First-principles data

Compound; Space group; Case; Functional; Acceptor level (0/-) above E_v [eV]; Acceptor level (0/-) below E_c [eV]
SrCuScSe2S; No. 63; substitutional Mg impurity at the Sc site; r2SCAN with HSE06 band edges; 0.02; 1.59